Calculated properties

At the r²SCAN+rVV10 level, TlTe₃ [#229] shows a calculated Eg of 0.00 eV. According to r²SCAN, ZnNi₄O₆ [#63] has a max. atomic moment of 1.59 Bohr magnetons, a saturation magnetization of 0.00 T, a Fermi-level spin polarization magnitude of 0.00 % and a FM stabilisation energy against the most favourable competing order of -55 meV per magnetic atom. According to r²SCAN, the (20-21) surface of GaGeCN [P3m1] (remark: may be polar) has a surface energy γ of 2.11 J m⁻². At the r²SCAN level, Ga4NbO8 [C2/m] (remark: without LO-TO splitting) shows an ω_max(Γ) of 804 cm^-1. At the r²SCAN level, BeGa₂GeN₄ [#82] shows a ΔEf of -0.69 eV per atom. At the r²SCAN+rVV10 level, BaCdTe₂ [#156] shows a ΔEf of -1.16 eV per atom. At the r²SCAN level, LiGd₃W₃SiO₁₆ [#81] shows a mass density of 7.30 g/cm3, a decomposition energy (negative if stable) of 3 meV/atom and a cohesive energy of 6.61 eV per atom. According to r²SCAN+D4, Cu₂Au₂SiSe₄ [#23] has a ΔEf of -0.20 eV per atom. At the HSE06 level, W2MoO9 [P2] shows a ΔEf of -2.02 eV per atom. At the r²SCAN+rVV10 level, Hg₃CdS₄ [#121] shows a net magnetic moment μ of 0.00 Bohr magnetons per atom. At the DD-r²SCANH with spin-orbit coupling level, GaO [#61] shows a DD-r²SCANH Eg(min. direct) − Eg(fundamental) of 0.00 eV. At the r²SCAN level, Hf₂CdC [#194] shows a volume of 17.5 A^3/atom. According to r²SCAN, Mg₃Au₄Zn [#123] has a bulk modulus of 100 GPa. At the r²SCAN level, the (10-17) surface of Ti2CO [R-3m] shows a surface energy γ of 1.81 J m⁻². At the r²SCAN level, YSiS [#157] shows an energy width of the hyperbolic regime of 0.00 eV, a chroma in the L*a*b* color space of 5, a CIE 1976 lightness (L*) of 56, an a* (redness/greenness) of -1, a CIELAB yellow-blue coordinate b* of -4 and a plasma energy (minimum over polarisation directions) of 0.35 eV. At the PBEsol level, TiWGe2Si2 [F222] shows a mass density of 8.34 g/cm3, a decomposition energy (negative if stable) of 122 meV/atom and a total density of states (TDOS) at EF of 0.43 per eV per atom.